[r²SCAN+rVV10 with HSE06 band edges] GeBi2Te4/In2Se3-down vdW heterojunction (remark: this method failed a lab check: barrier for holes): valence-band offset (In2Se3-down minus GeBi2Te4) = -0.133 eV
[a dielectric-dependent hybrid with spin–orbit coupling] β-Al0.75Ga1.25O3/β-Al0.25Ga1.75O3 grown on β-Ga2O3(001): conduction-band offset (β-Al0.25Ga1.75O3 minus β-Al0.75Ga1.25O3) = -0.438 eV, theoretical energy gap of β-Al0.75Ga1.25O3 = 5.71 eV, theoretical energy gap of β-Al0.25Ga1.75O3 = 5.23 eV
[r²SCAN+rVV10] In2Se3-oct on ZrSeS: interlayer binding energy = 13.3 meV/Å^2, d_interlayer = 3.34 Å, potential step due to the interface dipole = -0.0281 eV
[r²SCAN+rVV10] Amm2 BaTiO3(100) on F-43m TiNiSn(110), fit 2: interfacial work of separation = 1.76 J m⁻², closest atomic contact across the interface = 1.94 Å, interface dipole potential step ΔV = -0.259 eV
[r²SCAN+rVV10] Nb(110)/TiC(001) (rock salt type) interface: interfacial work of separation = 3.83 J m⁻², work of adhesion (capped at twice the metal surface energy) = 3.83 J m⁻², contact angle = 57.1 deg, vertical distance across the interface = 1.52 Å
[r²SCAN+rVV10] Fm-3m Ir(111)/P3121 GeO2(10-11) stack: closest atomic contact across the interface = 1.98 Å
[r²SCAN+rVV10 with HSE06 band edges] Fm-3m VN(100) on P-3m1 MgAl2C2(10-11), fit 3 (remark: this method failed a lab check: a barrier's change between two metals on one substrate): n-SBH = 1.77 eV, p-SBH = 0.757 eV
[r²SCAN+rVV10] P-3m1 CaMg2As2(10-11)/P-1 Mg2V2O7(010) stack: interfacial work of separation = 0.736 J m⁻², closest atomic contact across the interface = 1.99 Å, interface dipole potential step ΔV = -0.998 eV
[r²SCAN+rVV10] P42/mnm CrO2(110)/Fm-3m CaSe(100) stack, coincidence cell 2: closest atomic contact across the interface = 2.41 Å, interface dipole potential step ΔV = 1.31 eV
[r²SCAN] Gd/ZnTe(110): interface energy = -2.41 J m⁻²
[r²SCAN+rVV10 with HSE06 band edges] P-3m1 Sc2C(0001) on R-3m CdCN2(01-12) (remark: this method failed a lab check: a barrier's change between two metals on one substrate): n-SBH = 1.72 eV, p-SBH = 1.88 eV
[r²SCAN+rVV10 with HSE06 band edges] Fdd2 PdF4(100) grown on P63/mmc WSe2(0001), coincidence cell 2: valence-band offset (PdF4 minus WSe2) = -1.91 eV, conduction-band offset (PdF4 minus WSe2) = -0.368 eV
[r²SCAN+rVV10] R-3c NaNO3(11-20)/R-3m NaLuS2(10-14) stack: interfacial work of separation = 0.572 J m⁻², closest atomic contact across the interface = 2.35 Å, interface dipole potential step ΔV = -0.632 eV
[r²SCAN+rVV10 with HSE06 band edges] P-3m1 MgAl2C2(10-11) on P21/c HfO2(10-1): valence-band offset (MgAl2C2 minus HfO2) = 3.15 eV, conduction-band offset (MgAl2C2 minus HfO2) = 0.0106 eV
[r²SCAN+rVV10] P63/mmc Mg(0001) on Immm V3B4(112): interfacial work of separation = 2.45 J m⁻², closest atomic contact across the interface = 2.27 Å, contact potential difference = -0.906 eV
[r²SCAN+rVV10 with HSE06 band edges] I41/amd LuPO4(100) on P42/mnm MgF2(110): valence-band offset (LuPO4 minus MgF2) = 1.47 eV, conduction-band offset (LuPO4 minus MgF2) = 0.128 eV